DFT results

formula; symmetry; system; functional; remark; result
Ni₂Mn₃O₈; C2/m, no. 12; temperature: 300; Boltzmann equation in the hybrid HSE06; without scattering by spins; "average lattice thermal conductivity at room temperature from the Boltzmann transport equation (HSE06) 25.74 W/(m·K); lowest directional lattice thermal conductivity at room temperature from the Boltzmann transport equation with HSE06 16.19 W/(m·K); ratio of κL along the most conductive direction to that along the least conductive at room temperature (Boltzmann transport, HSE06) 1.95"
zircon-type ScVO₄; -; temperature: 300; Boltzmann equation in the hybrid HSE06; -; "average lattice thermal conductivity at room temperature from the Boltzmann transport equation (HSE06) 3.52 W/(m·K); lowest directional lattice thermal conductivity at room temperature from the Boltzmann transport equation with HSE06 3.49 W/(m·K); ratio of κL along the most conductive direction to that along the least conductive at room temperature (Boltzmann transport, HSE06) 1.01; HSE06 mean relative line width of the phonon modes at room temperature from the Peierls-Boltzmann equation 4.38 %; relative weight of the Wigner coherence term in κ_lat at room temperature (BTE with the HSE06 hybrid functional) 21.84 %"
Lu₂HgO₄; P3̄m1, no. 164; temperature: 300; Boltzmann equation in the hybrid HSE06; -; "average lattice thermal conductivity at room temperature from the Boltzmann transport equation (HSE06) 5.44 W/(m·K); κL along the lowest-κL direction (HSE06, 300 K) 5.32 W/(m·K); ratio of κL along the most conductive direction to that along the least conductive at room temperature (Boltzmann transport, HSE06) 1.07; HSE06 mean relative line width of the phonon modes at room temperature from the Peierls-Boltzmann equation 2.50 %; relative weight of the Wigner coherence term in κ_lat at room temperature (BTE with the HSE06 hybrid functional) 3.00 %"
Ag₃In₂GaSe₆; C2, no. 5; temperature: 300; Boltzmann equation in the hybrid HSE06; -; "average lattice thermal conductivity at room temperature from the Boltzmann transport equation (HSE06) 1.13 W/(m·K); lowest directional lattice thermal conductivity at room temperature from the Boltzmann transport equation with HSE06 1.05 W/(m·K); ratio of κL along the most conductive direction to that along the least conductive at room temperature (Boltzmann transport, HSE06) 1.13; HSE06 mean relative line width of the phonon modes at room temperature from the Peierls-Boltzmann equation 5.14 %"